{"compound": "ScCo4Sb2", "space_group": "P42/mnm", "system": "(100) surface, 3.6 Å film", "method": "DFT (PBEsol)", "density of states within about 0.2 eV of the Fermi level [states/eV per atom]": 1.643, "spin polarisation near the Fermi level [%]": -66.41, "largest spin moment on one atom [μB]": 1.822}
{"compound": "La6InSn2", "space_group": "P-62m", "system": "(10-10) surface, 7.5 Å film", "method": "DFT (LDA)", "work function [eV]": 2.92}
{"compound": "TiMo2Si2C5", "space_group": "R3m", "system": "In at the Ti position, 1/4 substitution", "method": "DFT (r2SCAN)", "substitution energy [eV]": 3.16}
{"compound": "(001) ScMnGe surface", "space_group": "I4/mmm", "system": "6.7 Å slab", "method": "hybrid DFT (HSE06)", "remark": "doubtful: the cells may be in different spin or electronic states, so their differences needn't come from the stated change", "density of states within about 0.2 eV of the Fermi level [states/eV per atom]": 0.471, "spin polarisation near the Fermi level [%]": -42.02, "largest spin moment on one atom [μB]": 3.476}
{"compound": "Ti2WCuAl8", "space_group": "Amm2", "system": "Hg at the Al position (next to 6 Al, 2 Cu, 2 Ti and 2 W), 1/24 substitution", "method": "DFT (PBEsol)", "density of states within about 0.4 eV of the Fermi level [states/eV per atom]": 0.431}
{"compound": "BaMg2LaCo", "space_group": "P4/mmm", "system": "neutral La vacancy defect, 30-atom supercell", "method": "DFT (r2SCAN)", "density of states within about 0.4 eV of the Fermi level [states/eV per atom]": 0.747}
{"compound": "Mg5CrSi6O18", "space_group": "Imm2", "system": "close pair", "method": "hybrid DFT (HSE06)", "calculated widest gap near the Fermi level [eV]": 3.728, "calculated gap between filled and empty levels [eV]": 3.728, "net spin moment of the cell [μB]": 8, "largest spin moment on one atom [μB]": 3.325, "interaction energy of the pair (negative for attraction) [eV]": 0.014}
{"compound": "CoNi4Cu3", "space_group": "P3m1", "method": "hybrid DFT (HSE06)", "calculated band gap [eV]": 0.00}